Simulation summary

crystal & symmetry & method & volume [Å³/atom] \\
\hline
Y3InS & Pnma & r2SCAN+rVV10 & 25.9 \\